MACE-MPA-0+D3(BJ) (machine-learned potential) run on ordered In0.5Ga0.5S0.5Se0.5 (space group Pm) finished: formation energy = -0.59 eV atom⁻¹
r²SCAN run on PbGeSi6C6Sn2 (space group Pm) finished: formation energy = 0.36 eV atom⁻¹
PBEsol run on TaGe2Sb (space group R3m), (11-20) surface, 5.5 Å film finished: work function Φ = 4.43 eV
HSE06 run on cubic ZnIn2S4 (space group Fd-3m) finished: theoretical energy band gap = 2.25 eV; vs experiment: band gap 2.4 eV (spinel, 80 K, photoluminescence and resonant Raman)